Computed values

CaMoO6Sc2 (space group R3, rhombohedral), Cl atom occupying an O lattice site (ClO) (4-fold site), 1/24 substitution | DFT (r2SCAN) (remark: doubtful: the cells may differ in a second way, such as a distortion that only some of them made, so their differences needn't come from the stated change) | substitution energy E_sub 2.66 eV
Zr2SnMo3Se12 (space group P312) | r2SCAN+rVV10 | density of electronic states g(E) within roughly 0.4 eV on either side of the Fermi level 0.435 states/eV per atom | spin polarization near E_F 58.11 % | largest local spin magnetic moment μ_spin 1.753 μ_B
Tl5Br4I (space group C2/m), (100) surface, 13.5 Å film | hybrid DFT (HSE06) | surface formation energy 0.14 J/m^2
F6GaNb (space group P312, trigonal), neutral F monovacancy (VF), 24-atom supercell | DFT (PBEsol) | total spin magnetic moment of the cell 1 μ_B
Rb2MgCl2Br2 (space group I4/mmm), (100) surface, 12.5 Å film | hybrid DFT (HSE06) | theoretical direct band gap 5.037 eV
Al3V2 (space group C2/m, monoclinic), neutral Al on the vanadium site (Al_V), supercell of 30 atoms, under vanadium-rich conditions | mBEEF (remark: doubtful: it includes the strain energy of another functional's geometry) | E_f 1.14 eV
La2Cu2GeSn (space group P-6m2), Sb substituting for Ge, 1 in 4 | HISS | density of electronic states g(E) within roughly 0.4 eV on either side of the Fermi level 0.380 states/eV per atom
Pb3S2Se4Sn3 (space group P-3m1, trigonal), (10-10)-oriented surface, film 7.3 angstroms in thickness | DFT (LDA) | electron affinity (EA) 4.53 eV